First-principles data

We ran DFT (r2SCAN) on AlZnSc$_{3}$ (Cmcm, orthorhombic) and found that its absolute value of the nuclear quadrupole coupling constant of aluminum is 0.349 MHz and its highest nuclear quadrupole resonance frequency of aluminum is 0.098 MHz.

When ordered Sc$_{7}$Zr$_{0.5}$Ti$_{0.5}$ (Amm2, orthorhombic) is calculated with DFT (r2SCAN), the absolute value of the nuclear quadrupole coupling constant of titanium is 10.1 MHz and the highest nuclear quadrupole resonance frequency of titanium is 1.99 MHz.

We ran DFT (r2SCAN) on Cu$_{2}$SrSi (R-3m, rhombohedral) and found that its absolute value of the nuclear quadrupole coupling constant of copper is 37.1 MHz, its highest nuclear quadrupole resonance frequency of copper is 18.6 MHz, its principal component of the electric field gradient at the silicon site is 2.19 ×10²¹ V/m² and its Si quadrupolar asymmetry parameter η$_{Q}$ is 0.00.

When MnLa$_{2}$C$_{4}$ (Ibam, orthorhombic) is calculated with DFT (r2SCAN), the absolute value of the nuclear quadrupole coupling constant of manganese is 35.8 MHz and the highest nuclear quadrupole resonance frequency of manganese is 10.5 MHz.

We ran r2SCAN+rVV10 on BiLi$_{4}$Cs$_{2}$As (Pmm2, orthorhombic) and found that its absolute value of the nuclear quadrupole coupling constant of arsenic is 30.7 MHz and its highest nuclear quadrupole resonance frequency of arsenic is 15.7 MHz.

We ran DFT (r2SCAN) on ScTiNi4Ga2 (P-6m2) and found that its absolute value of the nuclear quadrupole coupling constant of titanium is 20.1 MHz, its highest nuclear quadrupole resonance frequency of titanium is 4.32 MHz, its principal component of the electric field gradient at the gallium site is 11.5 ×10²¹ V/m², its Ga quadrupolar asymmetry parameter η$_{Q}$ is 0.00, its absolute value of the nuclear quadrupole coupling constant of gallium is 47.3 MHz and its highest nuclear quadrupole resonance frequency of gallium is 23.7 MHz.

We ran DFT (r2SCAN) on LaP$_{3}$O$_{9}$·3H$_{2}$O (P-6, hexagonal) and found that its absolute value of the nuclear quadrupole coupling constant of hydrogen is 0.277 MHz, its highest nuclear quadrupole resonance frequency of hydrogen is 0.217 MHz, its principal component of the electric field gradient at the phosphorus site is -7.96 ×10²¹ V/m² and its P quadrupolar asymmetry parameter η$_{Q}$ is 0.81.

When CuRbSbCl$_{5}$ (C2/c, monoclinic) is calculated with r2SCAN+rVV10, the absolute value of the nuclear quadrupole coupling constant of copper is 3.81 MHz, the highest nuclear quadrupole resonance frequency of copper is 1.96 MHz, the principal component of the electric field gradient at the antimony site is 7.58 ×10²¹ V/m², the Sb quadrupolar asymmetry parameter η$_{Q}$ is 0.24, the absolute value of the nuclear quadrupole coupling constant of antimony is 99.5 MHz and the highest nuclear quadrupole resonance frequency of antimony is 29.5 MHz.

When ZnAuSr (Pnma, orthorhombic) is calculated with DFT (r2SCAN), the absolute value of the nuclear quadrupole coupling constant of zinc is 8.73 MHz and the highest nuclear quadrupole resonance frequency of zinc is 2.61 MHz.

We ran DFT (r2SCAN) on Th$_{2}$BeBaN$_{4}$ (Cmcm, orthorhombic) and found that its absolute value of the nuclear quadrupole coupling constant of beryllium is 1.21 MHz, its highest nuclear quadrupole resonance frequency of beryllium is 0.612 MHz, its principal component of the electric field gradient at the thorium site is 17.1 ×10²¹ V/m², its Th quadrupolar asymmetry parameter η$_{Q}$ is 0.14, its absolute value of the nuclear quadrupole coupling constant of thorium is 1288 MHz and its highest nuclear quadrupole resonance frequency of thorium is 385 MHz.

When AlZn$_{3}$Au$_{4}$La$_{2}$ (P-4m2, tetragonal) is calculated with DFT (r2SCAN), the absolute value of the nuclear quadrupole coupling constant of aluminum is 2.21 MHz and the highest nuclear quadrupole resonance frequency of aluminum is 0.663 MHz.

When Sc2MgPd2 (Immm) is calculated with DFT (r2SCAN), the absolute value of the nuclear quadrupole coupling constant of magnesium is 13.3 MHz, the highest nuclear quadrupole resonance frequency of magnesium is 3.81 MHz, the principal component of the electric field gradient at the palladium site is 9.85 ×10²¹ V/m², the Pd quadrupolar asymmetry parameter η$_{Q}$ is 0.56, the absolute value of the nuclear quadrupole coupling constant of palladium is 157 MHz and the highest nuclear quadrupole resonance frequency of palladium is 44.7 MHz.

We ran DFT (r2SCAN) on ULi$_{2}$K$_{2}$S$_{4}$ (C2/m, monoclinic) and found that its absolute value of the nuclear quadrupole coupling constant of lithium is 0.036 MHz and its highest nuclear quadrupole resonance frequency of lithium is 0.018 MHz.

We ran DFT (r2SCAN) on Al$_{3}$MgSr$_{2}$ (R-3m, rhombohedral) and found that its absolute value of the nuclear quadrupole coupling constant of magnesium is 0.867 MHz, its highest nuclear quadrupole resonance frequency of magnesium is 0.260 MHz, its principal component of the electric field gradient at the aluminum site is 1.28 ×10²¹ V/m², its Al quadrupolar asymmetry parameter η$_{Q}$ is 0.46, its absolute value of the nuclear quadrupole coupling constant of aluminum is 4.53 MHz and its highest nuclear quadrupole resonance frequency of aluminum is 1.31 MHz.

We ran r2SCAN+rVV10 on C$_{12}$H$_{9}$BrClN$_{3}$O$_{3}$ (Cc, monoclinic) and found that its absolute value of the nuclear quadrupole coupling constant of chlorine is 71.4 MHz and its highest nuclear quadrupole resonance frequency of chlorine is 36.0 MHz.

When NaLaSiO4 (Pnma) is calculated with DFT (r2SCAN), the absolute value of the nuclear quadrupole coupling constant of lanthanum is 81.1 MHz, the highest nuclear quadrupole resonance frequency of lanthanum is 15.9 MHz, the principal component of the electric field gradient at the silicon site is 0.41 ×10²¹ V/m² and the Si quadrupolar asymmetry parameter η$_{Q}$ is 0.81.